Simulation summary

rev-vdW-DF2 run on the reaction AlCl3* → AlCl2* + Cl* on Al-terminated γ-TiAl(110) precovered with 8.8 CH3 per nm², 1.37 nm² cell (remark: this method missed its lab check on clean surfaces' barriers; the surface itself rearranges; the layer rearranges into a lower form than its reference; the layer has a lower arrangement that the search missed; counts from the reactant's rearranged layer; the search may have missed a lower arrangement of the layer; may include a further rebuilding of the surface; the layer is metastable; no saddle, and the path may rise further) finished: activation energy along the proposed path, from the adsorbed reactant = 0.13 eV
r2SCAN run on layered hexagonal (held flat) AlN with Ca on 16.7% of the cation sites and Ti on 16.7% of the cation sites, clamped to the wurtzite phase's (0001) plane at 0% biaxial strain, one quasi-random Al32Ca8Ti8N48 cell (remark: not checked against measurements) finished: film energy relative to the wurtzite-type film = 343.6 meV per formula unit